Simulation summary

| Crystal | System | Method | Bader charge of N (one atom 1.0 Å from the defect's centre) [e] | Bader charge of N (mean over 2 atoms 2.3 Å from the defect's centre) [e] | Bader charge of N (mean over 2 atoms 2.6 Å from the defect's centre) [e] | Bader charge of Al (mean over 3 atoms 2.6 Å from the defect's centre) [e] | Bader charge of N (one atom 3.1 Å from the defect's centre) [e] | Bader charge of Al (one atom 3.4 Å from the defect's centre) [e] |
|---|---|---|---|---|---|---|---|---|
| AlN | magnesium-boron pair (Mg_Al–B_Al), q = -1 | DFT-r2SCAN | -2.32 | -2.31 | -2.38 | 2.39 | -2.32 | 2.39 |